Calculated properties

crystal; symmetry; system; method; remark; result
niobium gold carbide (Nb₂AuC); R-3m, rhombohedral; -; RPA@r2SCAN; -; energy of formation -0.5 eV per atom
bismuth indium sulfide (BiInS₃); Cmc2₁, orthorhombic; -; r2SCAN+D3(BJ); -; mean electron mass 0.61 electron masses
intermetallic Ta₂V₃Cr; R-3m, rhombohedral; -; GGA-PBEsol; without LO-TO splitting; top optical phonon 402 cm⁻¹
scandium silver telluride (ScAgTe₂); P-42₁m, tetragonal; -; HSE06 hybrid DFT; -; "lattice constant a 6.922 Å; lattice constant c 4.473 Å; density 6.324 g/cm³; mean distance to the nearest neighbour 2.844 Å"
lanthanum yttrium tantalum oxide (LaY₄Ta₂O₁₂); Cm, monoclinic; -; HSE06 hybrid DFT; -; energy of mixing from La5Ta2O12 and Y5Ta2O12 in the C2/m structure 16.53 meV/atom
A15 Nb₃Rh; -; -; GGA-PBEsol; -; "electron-phonon coupling constant λ 0.743; electrons' mean free path at 300 K 3.427 nm"
lithium ruthenium chloride (LiRuCl₆); P-1, triclinic; -; GGA-PBEsol; doubtful: the gap is so narrow that the bands may be inverted; mean electron mass 0.91 electron masses
cesium indium molybdenum oxide (CsInMo₂O₈); P-3m1, trigonal; constrained to the RbInMo₂O₈ lattice; r2SCAN meta-GGA; -; lowest optical phonon at the zone centre (negative if imaginary) -66.48 cm⁻¹